Calculated properties

Calculations on C3H9ClSn [P21/m] (at 1 GPa) with TM yield a calculated smallest direct gap of 4.889 eV.
Calculations on C12H12N2Te2 [P-1] (at 1 GPa) with mBEEF yield a calculated smallest direct gap of 1.712 eV.
Calculations on marcasite FeS2 [Pnnm] (+2.4% [010] uniaxial strain) with HSE06 yield a calculated smallest direct gap of 2.907 eV.
Calculations on Ta3SBr7 [Cm] (+1.5% [010] uniaxial strain) with HSE06+D3(BJ) yield a calculated smallest direct gap of 1.594 eV and a median ħω of optical transitions of 6.457 eV.
Calculations on C10H4F2O2Se [Pnma] with HSE06+D3 yield a calculated smallest direct gap of 4.410 eV, a G_VRH of 4.62 GPa, an aggregate Young's modulus Y (VRH) of 12.16 GPa and a Poisson's ratio (Voigt–Reuss–Hill average) of 0.315.
Calculations on Pb2AlBiO6 [I4/m] with HSE06 yield a calculated smallest direct gap of 2.244 eV.
With HSE06+D3(BJ), we obtain for C11H7N [P21] a calculated smallest direct gap of 3.457 eV and a directionally averaged hole effective mass (harmonic mean) of 2.536 m_e.
Calculations on PbHg4Se5 [I-4m2] with HSE06 yield a calculated smallest direct gap of 0.498 eV.